Simulation summary

DFT-r2SCAN predicts that Zr3NbV8 [R3m] has a zirconium 4d density of states at the Fermi energy per eV per zirconium atom of 1.33, a niobium 4d density of states at the Fermi energy per eV per niobium atom of 1.04 and a vanadium 3d density of states at the Fermi energy per eV per vanadium atom of 1.27.

DFT-r2SCAN predicts that Mg2Rh5BeB2 [P4/mbm] has a rhodium 4d density of states at the Fermi energy per eV per rhodium atom of 0.37 and a boron 2p density of states at the Fermi energy per eV per boron atom of 0.15.

r2SCAN+U+rVV10 gives Ag₃NiBr₈ [C2/m, monoclinic] a silver 4d density of states at the Fermi energy per eV per silver atom of 0.51, a nickel 3d density of states at the Fermi energy per eV per nickel atom of 0.019 and a bromine 4p density of states at the Fermi energy per eV per bromine atom of 0.51.

DFT-r2SCAN gives Sr₃Mg₂In₃ [Immm, orthorhombic] a strontium 4d density of states at the Fermi energy per eV per strontium atom of 0.42, an indium 5s density of states at the Fermi energy per eV per indium atom of 0.038 and an indium 5p density of states at the Fermi energy per eV per indium atom of 0.53.

DFT-r2SCAN predicts that Rh₅Zn₄Ga [P4/mmm, tetragonal] has a rhodium 4d density of states at the Fermi energy per eV per rhodium atom of 0.57, a zinc 3d density of states at the Fermi energy per eV per zinc atom of 0.020, a gallium 4s density of states at the Fermi energy per eV per gallium atom of 0.017 and a gallium 4p density of states at the Fermi energy per eV per gallium atom of 0.14.

DFT-r2SCAN predicts that Sc₂ZnIn₃ [Fmmm, orthorhombic] has a scandium 3d density of states at the Fermi energy per eV per scandium atom of 0.90, a zinc 3d density of states at the Fermi energy per eV per zinc atom of 0.011, an indium 5s density of states at the Fermi energy per eV per indium atom of 0.023 and an indium 5p density of states at the Fermi energy per eV per indium atom of 0.21.

r2SCAN+rVV10 predicts that Bi₄InTe₇ [P-3m1, trigonal] has a bismuth 6s density of states at the Fermi energy per eV per bismuth atom of 0.022, a bismuth 6p density of states at the Fermi energy per eV per bismuth atom of 0.13, an indium 5s density of states at the Fermi energy per eV per indium atom of 0.99, an indium 5p density of states at the Fermi energy per eV per indium atom of 0.017, a tellurium 5s density of states at the Fermi energy per eV per tellurium atom of 0.006 and a tellurium 5p density of states at the Fermi energy per eV per tellurium atom of 0.31.

DFT-r2SCAN gives Y6Zn5Al [Cmmm] an yttrium 4d density of states at the Fermi energy per eV per yttrium atom of 1.35, a zinc 3d density of states at the Fermi energy per eV per zinc atom of 0.024 and an aluminum 3p density of states at the Fermi energy per eV per aluminum atom of 0.34.

DFT-r2SCAN gives LaMgNiGa2 [Imm2] a lanthanum 5d density of states at the Fermi energy per eV per lanthanum atom of 0.79, a lanthanum 4f density of states at the Fermi energy per eV per lanthanum atom of 0.084, a nickel 3d density of states at the Fermi energy per eV per nickel atom of 0.63, a gallium 4s density of states at the Fermi energy per eV per gallium atom of 0.037 and a gallium 4p density of states at the Fermi energy per eV per gallium atom of 0.43.

DFT-r2SCAN predicts that La6YIn2 [C2/m] has a lanthanum 5d density of states at the Fermi energy per eV per lanthanum atom of 0.81, a lanthanum 4f density of states at the Fermi energy per eV per lanthanum atom of 0.096, an yttrium 4d density of states at the Fermi energy per eV per yttrium atom of 0.70, an indium 5s density of states at the Fermi energy per eV per indium atom of 0.020 and an indium 5p density of states at the Fermi energy per eV per indium atom of 0.45.

DFT-r2SCAN gives Mn₃S₄ [P-1, triclinic] a manganese 3d density of states at the Fermi energy per eV per manganese atom of 0.10 and a sulfur 3p density of states at the Fermi energy per eV per sulfur atom of 0.093.

DFT-r2SCAN gives Sc₂MgIn [Pmmm, orthorhombic] a scandium 3d density of states at the Fermi energy per eV per scandium atom of 1.10, an indium 5s density of states at the Fermi energy per eV per indium atom of 0.016 and an indium 5p density of states at the Fermi energy per eV per indium atom of 0.34.